HSE06 run on Ti8Al in #139 finished: DOS near EF (about ±0.2 eV) = 0.677 states/eV per atom
HSE06 run on Pt3In in I4/mmm, (100) surface, 6.1 Å film finished: DOS near EF (about ±0.2 eV) = 0.509 states/eV per atom
r²SCAN run on Cu2In(001) surface in #63, 10.7 Å film finished: DOS near EF (about ±0.2 eV) = 0.327 states/eV per atom
LDA+SOC run on W6Mo(110) surface in #12, 8.7 Å film finished: DOS near EF (about ±0.2 eV) = 0.790 states/eV per atom
PBEsol run on BaRh2B2 in I4/mmm, (101) surface, 11.0 Å film finished: DOS near EF (about ±0.2 eV) = 0.460 states/eV per atom
AM05 run on Sc4ZrRu5 in #123 finished: DOS near EF (about ±0.2 eV) = 0.841 states/eV per atom
r²SCAN run on Bi2AsS in R-3m, (11-20) surface, 4.0 Å film finished: DOS near EF (about ±0.2 eV) = 0.365 states/eV per atom
HSE06 run on Ti5Rh4Pt(110) surface in #123, 8.2 Å film finished: DOS near EF (about ±0.2 eV) = 0.680 states/eV per atom
r²SCAN run on TiPdIn, (10-10) film, about 8 Å thick, with Zn for the outermost In finished: DOS near EF (about ±0.2 eV) = 1.129 states/eV per atom
r²SCAN+SOC run on NiAs-type scandium monotelluride finished: DOS near EF (about ±0.2 eV) = 0.714 states/eV per atom, mean Fermi speed = 3.608 10⁵ m/s
vdW-DF-cx run on Nb4W3, (0001) film, about 13 Å thick ({111} on the underlying cubic axes), with V for the outermost W finished: DOS near EF (about ±0.2 eV) = 0.900 states/eV per atom, spin polarization near EF = 2.21 %, highest spin moment of any atom = 0.801 μB
r²SCAN run on YNi4As2(001) surface in #136, 7.5 Å film finished: DOS near EF (about ±0.2 eV) = 0.918 states/eV per atom
r²SCAN run on Nb2CSi in #194 finished: DOS near EF (about ±0.2 eV) = 0.326 states/eV per atom
vdW-DF-cx run on Ag4Cu3 in #12 finished: DOS near EF (about ±0.2 eV) = 0.274 states/eV per atom
HSE06 run on CaLaPd4Ge2(11-20) surface in #187, 6.5 Å film finished: DOS near EF (about ±0.2 eV) = 0.320 states/eV per atom
HSE06 run on Ti2ZrMoTe8 in #10, sheet, 2 layers (remark: not the ground state) finished: DOS near EF (about ±0.2 eV) = 0.216 states/eV per atom, highest spin moment of any atom = 2.123 μB